Calculated properties

Formula & System & Method & Remark & Standard reduction potential vs SHE [V] \\
\hline
the aqueous half-reaction [MoCl3(OH)(H2O)2] + H⁺ + e⁻ ⇌ [MoCl3(H2O)3] & - & ωB97M-V/SMD//B3LYP-D4 with 12 explicit outer waters & the method's mean absolute error on like measurements is 0.19 V & 0.53 \\
the aqueous half-reaction [Ce(C3H3O4)(OH)(H2O)6]²⁺ + H2O + e⁻ ⇌ [Ce(C3H2O4)(H2O)8]⁺ & ligand, in any protonation state: malonate & ωB97M-V/SMD//B3LYP-D4 with no outer waters and a literature proton hydration energy & this method missed its lab check; the method's mean absolute error on like measurements is 0.49 V & 1.93 \\
redox pair [RuF3(H2O)3]⁺/[RuF3(H2O)3]⁰ (aqueous, n = 1) & - & PBE0-D3(BJ)/SMD//B3LYP-D4 with no outer waters and a literature proton hydration energy & the same calculation in ωB97M-V/SMD missed its lab check; the method's mean absolute error on like measurements is 0.38 V & 0.95 \\
[V(OH)2(H2O)4]⁺ + H⁺ + e⁻ = [V(OH)(H2O)5]⁺ (aqueous) & - & ωB97M-V/SMD//B3LYP-D4 with no outer waters & this method missed its lab check; the method's mean absolute error on like measurements is 0.49 V & -0.30 \\
aqueous half-reaction [RuOF3(OH)(H2O)] + 2 e⁻ ⇌ [RuF3(OH)3]²⁻ & - & ωB97M-V/C-PCM//B3LYP-D4 with no outer waters and a literature proton hydration energy & the same calculation in ωB97M-V/SMD missed its lab check & 1.54 \\
aqueous half-reaction [VO(OH)2(H2O)2] + H2O + H⁺ + e⁻ ⇌ [V(OH)3(H2O)3] & - & ωB97M-V/SMD//B3LYP-D4 with no outer waters & this method missed its lab check; the method's mean absolute error on like measurements is 0.49 V & 0.25 \\
aqueous half-reaction [Sb(OH)5(H2O)] + 2 H⁺ + 2 e⁻ ⇌ [Sb(OH)3] + 3 H2O & - & ωB97M-V/SMD//B3LYP-D4 with 12 explicit outer waters & the method's mean absolute error on like measurements is 0.19 V & 0.55 \\
aqueous half-reaction [VOF2(HF)(H2O)2]⁺ + e⁻ ⇌ [VF3(OH)(H2O)2] & - & ωB97M-V/SMD//B3LYP-D4 with no outer waters and a literature proton hydration energy & this method missed its lab check; the method's mean absolute error on like measurements is 0.49 V & 2.13 \\